DFT results

Calculations on the 189Os Mössbauer parameters of FrOs₂O₆ in Fd3̄m with r²SCAN yield an electric quadrupole interaction parameter eQV_zz for osmium of -8.05 mm/s, a principal component of the electric field gradient at the osmium site of -11.3 ×10²¹ V/m² and an osmium electric field gradient (EFG) asymmetry parameter of 0.24. With r²SCAN, we obtain for the 193Ir Mössbauer parameters of Ca₃Ir₂Si₃ in Pnma an Ir quadrupole splitting of 1.78 mm/s, a principal component of the electric field gradient at the iridium site of 10.4 ×10²¹ V/m² and an iridium electric field gradient (EFG) asymmetry parameter of 0.82. With HSE06 + spin-orbit coupling, we obtain for Ba₂Bi₂S₅ in C2/m an undoped Seebeck coefficient at 600 K of 134 μV K⁻¹. Calculations on the 197Au Mössbauer parameters of EuAuIn₄ in Cmcm with r²SCAN yield an Au quadrupole splitting of 0.36 mm/s, a principal component of the electric field gradient at the gold site of 3.41 ×10²¹ V/m² and a gold electric field gradient (EFG) asymmetry parameter of 0.16. With r²SCAN+rVV10 and r²SCAN, we obtain for Cu₂SiTe₃ in Cc an effective mass of the hole polaron of 0.23 m0. With r²SCAN, we obtain for a neutral Pt-site vacancy in NiPtSi₂ in P2₁/m (at the Pt-rich extreme) (remark: ends as Ni on Pt's site, 4.3 Å from a vacancy of Ni) a net moment change of 0.0 Bohr magnetons. Calculations on MgRuIrO₆ in P3̄1c with r²SCAN yield an iridium electric field gradient (EFG) asymmetry parameter of 0.00, an absolute value of the nuclear quadrupole coupling constant of iridium of 377 MHz and a highest pure quadrupole resonance frequency of iridium of 189 MHz. With r²SCAN, we obtain for the 193Ir Mössbauer parameters of Ni₂IrInB in P4/mmm an Ir quadrupole splitting of -3.66 mm/s, a principal component of the electric field gradient at the iridium site of -23.7 ×10²¹ V/m² and an iridium electric field gradient (EFG) asymmetry parameter of 0.00.